Computed values

## KLiCdS2 (C2/m)
HSE06 hybrid DFT results
density ρ: 2.961 g/cm^3
mean nearest-neighbour (NN) spacing: 2.611 Å
lattice constant a: 13.34 Å
lattice constant b: 4.204 Å
c lattice constant: 9.012 Å
conventional unit-cell parameter β: 99.03 °

## orthorhombic In<sub>4</sub>Co (Ibam, #72)
HSE06 hybrid DFT results
calculated energy band gap: 0.00 eV

## vacancy-ordered double perovskite cesium chloroplatinate, +0.8% uniaxial strain along [110]
DFT (PBEsol) results
density ρ: 4.204 g/cm^3
mean nearest-neighbour (NN) spacing: 2.608 Å
minimum first-shell distance around Pt: 2.323 Å
first-shell Pt bond distance (max.): 2.323 Å
mean strain normal to the load axis: -0.199 %
measured: unstrained Cs2PtCl6 (Fm-3m): density 4.197 g/cm³

## Cr3Si-type V<sub>3</sub>Ge, +3.6% shear strain between [110] and [001]
r2SCAN+D3(BJ)-ATM results
density of electronic states g(E) within roughly 0.2 eV on either side of the Fermi level: 1.352 states/eV per atom
energy relative to the unstrained structure: 2.385 meV per atom
shear stress: 1.958 GPa

## orthorhombic Ti<sub>2</sub>Mg<sub>3</sub>Al<sub>3</sub> (Pmmm, #47)
r2SCAN meta-GGA results
density ρ: 2.964 g/cm^3
mean nearest-neighbour (NN) spacing: 2.859 Å
lattice constant a: 4.109 Å
lattice constant b: 4.202 Å
c lattice constant: 8.098 Å
average Mg-site bond length (12 nearest neighbors): 2.924 Å

## monoclinic TaSn<sub>2</sub>PtS<sub>8</sub> (P2/m, #10), +1% biaxial strain in the (001) plane
r2SCAN+rVV10 results
average volume per atom: 21.7 A^3/atom

## tetragonal Ca<sub>3</sub>Sn<sub>2</sub>O<sub>7</sub> (I4/mmm, #139)
PET-MAD-S 1.6 (machine-learned potential) results
C<sub>44</sub>: 72.74 GPa
ν<sub>H</sub>: 0.262
longitudinal sound speed in the polycrystalline material: 7.240 km/s
transverse elastic wave velocity in the polycrystal: 4.114 km/s
Debye temperature derived from elastic moduli: 573.4 K

## cubic ordered Ba<sub>0.25</sub>Sr<sub>0.75</sub>O (Pm-3m, #221)
HSE06 hybrid DFT results
average volume per atom: 18.2 A^3/atom